Calculated properties

## Pb3GeSSe2Te, 2D slab
GGA-PBE results
energy of mixing from Pb4SSe2Te and Ge4SSe2Te as such sheets: -4.494 meV/atom

## PbGe3SSe2Te, sheet
GGA-PBE results
energy of mixing from Pb4SSe2Te and Ge4SSe2Te as such sheets: 30.87 meV/atom

## Pb2Ge2SSe2Te, 2D slab
SevenNet-l3i5 (machine-learned potential) results
remark: doubtful: the cell and its end members may not have kept one structure
energy of mixing from Pb4SSe2Te and Ge4SSe2Te as such sheets: 47.98 meV/atom